1. ordered Hf0.75Ti0.25O2 (No. 215), neutral Ti_i defect, 24-atom supercell: HSE06 largest displacement magnitude among host-lattice atoms 0.107 angstrom